DFT results

compound & space group & system & method & remark & result \\
\hline
KBe$_{4}$As$_{3}$ & P4/mmm, tetragonal & neutral arsenic vacancy (8-fold site), 32-atom supercell & HSE12s & - & computed gap between the highest occupied and lowest unoccupied levels 0.000 eV; maximum local spin moment 0.039 μ_B \\
Mn$_{2}$CoZn & F-43m, cubic & (110) facet, d$_{slab}$ = 8.0 Å & DFT-HSE06 & doubtful: it includes the strain energy of another functional's geometry & surface energy per unit area 0.65 J/m2 \\